r2SCAN + SOC gives FeNi6Au in P4/mmm a Fe orbital magnetic moment (spin quantization axis along c) of 0.051 μ_B and a Fe orbital moment for magnetization along the a axis of 0.050 μ_B. r2SCAN + SOC gives Ti₃Mn₂Al₃ in Immm an orbital magnetic moment of manganese with spins along the b axis of 0.009 μ_B and a Mn orbital moment for magnetization along the a axis of 0.010 μ_B. r2SCAN + SOC predicts that FeRh₉Pt₂ in P4/mmm has a Fe orbital magnetic moment (spin quantization axis along c) of 0.043 μ_B and a Fe orbital moment for magnetization along the a axis of 0.049 μ_B. r2SCAN + SOC gives SrMnSb₂ in P4/nmm a Mn orbital magnetic moment (spin quantization axis along c) of 0.033 μ_B and a Mn orbital moment for magnetization along the a axis of 0.027 μ_B. r2SCAN + SOC predicts that MgMnF₄ in Cmmm has a Mn orbital magnetic moment (spin quantization axis along c) of 0.002 μ_B and an orbital magnetic moment of manganese with spins along the b axis of 0.002 μ_B. r2SCAN + SOC predicts that Mn₃RhN antiperovskite has a Mn orbital magnetic moment (spin quantization axis along c) of 0.014 μ_B, a Rh orbital magnetic moment (spin quantization axis along c) of 0.017 μ_B and a Mn orbital moment for magnetization along the a axis of 0.013 μ_B. r2SCAN + SOC predicts that Sc₂CoPt₉ in P4/mmm has a Co orbital magnetic moment (spin quantization axis along c) of 0.067 μ_B and a Co orbital moment for magnetization along the a axis of 0.070 μ_B. r2SCAN + SOC gives Fe₂Pt₉In in P4/mmm a Fe orbital magnetic moment (spin quantization axis along c) of 0.061 μ_B and a Fe orbital moment for magnetization along the a axis of 0.056 μ_B. r2SCAN + SOC predicts that Sc₃Fe₂Co₇ in R3̄m has a Fe orbital magnetic moment (spin quantization axis along c) of 0.052 μ_B and a Fe orbital moment for magnetization along the a axis of 0.052 μ_B. r2SCAN + SOC gives HfCoNiSn in F-43m a μ_orb of Hf (spins ∥ [1 1̄ 1]) of 0.000 μ_B and a μ_orb of Hf (spins ∥ [110]) of 0.004 μ_B. r2SCAN + SOC predicts that NiMnS₃ in R3̄ has a Mn orbital magnetic moment (spin quantization axis along c) of 0.006 μ_B and a Mn orbital moment for magnetization along the a axis of 0.004 μ_B. r2SCAN + SOC predicts that Sc₂MnGa₃ in P6₃/mmc has a Mn orbital magnetic moment (spin quantization axis along c) of 0.010 μ_B, a Sc orbital moment for magnetization along the a axis of -0.007 μ_B and a Mn orbital moment for magnetization along the a axis of 0.012 μ_B.